- amorphous In2O3, O atom (bonded to 4 In; 3.86 Å from the defect) at interstitial H (charge -1; as a hydroxyl; nearest metals In at 2.6 Å, In at 2.6 Å, In at 2.8 Å, In at 2.9 Å and In at 3.0 Å): DFT (r2SCAN) (remark: not checked against measurements; a learned potential made the glass; it may ionize in a larger cell; metals trap two of the electrons, and in HSE06 such forms are almost never as stable as charge +1; includes a lasting rearrangement of the glass; without the cell's charged background, about 0.2 eV higher per unit of positive charge; with the core hole its sign may differ) initial-state O 1s binding-energy shift (relative to its element's mean in the defect-free film) 0.14 eV, initial-state O 1s binding-energy shift (relative to the same atom without the defect) -0.07 eV
- single-layer MoS2 after substitution of 8.6 S/nm² by O, lateral cell area of 1.40 nm²: r²SCAN+rVV10 (remark: from a provisional projection) mean ICOHP of the intact back bonds to S before the modification (surface Mo bonded to 2 O of the added atoms) -3.46 eV, mean ICOHP of the intact back bonds to S after the modification (surface Mo bonded to 2 O of the added atoms) -3.42 eV
- fcc Pt, substitutional Ru atom (Ru_Pt): RPBE (remark: the same calculation in PBEsol missed its lab check) isotropic principal value of the elastic dipole (positive if it expands the crystal) -2.9 eV
- diamond(100)-(2×1), with one H on each dimer atom: r²SCAN on r²SCAN+rVV10 geometries electronic dielectric constant (in the middle of a thin slab, along its normal) 6.0
- amorphous Al2O3 with 7.2 OH groups/nm², surface O atom (bonded to H and Al, and to Al of the adsorbate; 0.2 Å below the adsorbate-free surface's top heavy atom) beside intact adsorbed AlHMe2, at a coverage of 0.90/nm²: PBEsol ΔSCF on r²SCAN+rVV10 geometries (remark: its lab check passed, but had no case like this; one small patch, and a learned potential made the glass; the surface is metastable, as it has a lower form; a bond of the surface opens) core-level O 1s binding energy (from the vacuum level of the adsorbate-free surface, calibrated to one measured line) 537.98 eV, core-level O 1s binding-energy shift (relative to the substrate's own line) 1.94 eV
- gaseous SbH2I, name: dihydridoiodoantimony: binary-encounter-Bethe (BEB) theory on Hartree-Fock orbitals with an ωB97M-V threshold (remark: not checked against measurements) peak total electron-impact ionization cross section 11.0 Å², electron energy at the peak of the ionization cross section 52 eV
- gas-phase dissociation MoOCl(NEtMe) → MoOCl + NEtMe: PBE0-D3(BJ)//ωB97X-D3(BJ) (remark: not checked against measurements; a ground state's spin is unsure) bond dissociation energy at 0 K 3.30 eV
- 4H-SiC(0001):H (one Si–H bond per topmost Si), reaction Si-H* + SiMe3(NMe2) → Si-SiMe3* + HNMe2 (SiMe3(NMe2) = (dimethylamino)trimethylsilane), lateral cell area: 0.98 nm²: ωB97M-V//r²SCAN+rVV10 with a CCSD(T) cluster correction (remark: not checked against measurements; on the hexagonally stacked one of this polytype's two terraces) reaction energy (from the separated reactants to the adsorbed products) 0.36 eV, reaction energy (from the separated reactants to the separated products) 0.71 eV, desorption energy of the gaseous product 0.35 eV
- C–Rb pair (neutral atoms, isolated), lowest electronic state obtained, classical binary collision, repulsive part of the potential only, energy in the centre-of-mass frame: scalar-relativistic Hartree-Fock (remark: not checked against measurements) momentum-transfer cross section (at 100 eV) 2.64 Å², momentum-transfer cross section (at 300 eV) 1.47 Å², momentum-transfer cross section (at 1000 eV) 0.648 Å², momentum-transfer cross section (at 3000 eV) 0.275 Å²
- monoclinic InGaZnO4 (space group P2/m), O self-interstitial next to Si replacing Ga (O_i–Si_Ga), -1 charge state, on the oxygen site having 2 bonds to gallium of 1.89–1.90 Å and 2 to zinc of 1.99–2.34 Å, gallium and zinc arranged in rows: DFT (r2SCAN) Bader charge of O (one atom 3.5 Å from the defect's centre) -1.31 e, Bader charge of O (one atom 3.6 Å from the defect's centre) -1.30 e, Bader charge of O (one atom 3.8 Å from the defect's centre) -1.31 e, Bader charge of O (one atom 5.1 Å from the defect's centre) -1.30 e
- Si-I, Si self-interstitial next to a substitutional Sn atom (Si_i–Sn_Si), charge +1, spin 1/2, about Cs symmetry, nucleus: Si with 4 Si at 2.35 to 2.38 Å, 3.06 Å from the atom with the most spin, mean of 2 alike: hybrid DFT (HSE06) (remark: this charge is never the stable one) net spin on the atom (in its Voronoi cell) 0.021 electrons, net s spin on the atom (in its PAW sphere) 0.002 electrons, net p spin on the atom (in its PAW sphere) 0.002 electrons, net d spin on the atom (in its PAW sphere) 0.002 electrons
- rutile TiO2 supercell (8 formula units) with 1 Al substituting for Ti and 1 F for O, lowest-energy configuration found, (110) film under -2% biaxial strain, space group Cm: DFT (PBEsol) (remark: not checked against measurements) lowest zone-center optical phonon (24-atom cell, no LO-TO splitting) 69 cm-1, highest zone-center optical phonon (24-atom cell, no LO-TO splitting) 847 cm-1
- substitutional fluorine impurity (F_O) in an amorphous oxide of Ga and Zn in the atomic ratio 5:1, O site, d(Ga–O) = 1.83, 1.84, 1.92 Å in the defect-free cell, EF = E_CBM, chemical potentials from ½F2 and ½O2: DFT (r2SCAN) (remark: a learned potential made the glass; not checked against measurements; one site in one model) formation energy (charge +1) 0.73 eV
- thermal ALD of NiSi on Ni/Si-terminated NiSi(111) from NiCp2, then SiCl4, then H2, doses: 10 Pa for 2 s then 100 Pa for 10 s then 100 Pa for 10 s, with 5 s purges: a mean-field microkinetic model on optB88-vdW//rev-vdW-DF2 (worse than guessing on published processes) (remark: this model missed its lab check; the model has no sink for the precursor's carbon, so any that stays limits growth; no growth of NiSi; that may be false, as this functional puts deposition too far uphill) net Ni growth per cycle (100 °C) 0.00 atoms/nm², net Si growth per cycle (100 °C) 0.00 atoms/nm²
- the gas-phase reaction CH3CH(CH3)NCHCHO → CH3CHCH2 + NHCHCHO: r²SCAN-D4//PBE0-D3(BJ) (remark: not checked against measurements) reaction enthalpy at 298 K 102.8 kJ/mol
- bare Ru(0001) surface, reaction SiH3(NiPr2) → SiH2(NiPr2)* + H* (SiH3(NiPr2) = (diisopropylamino)silane) at a full inhibitor layer of butanethiol (bound by BuSH → C4H9S* + ½ H2; 5.7 per nm²), less one molecule per cell,, 10 Pa gas pressure, 1.57 nm² cell: transition-state theory on optB88-vdW//r²SCAN+rVV10 (remark: not checked against measurements; from a constrained structure, not a true saddle; other bonds change too; the top may be a constrained point on the way into the layer; with estimated vibrations) log10 of the reverse rate constant in s⁻¹ (250 °C) 1.5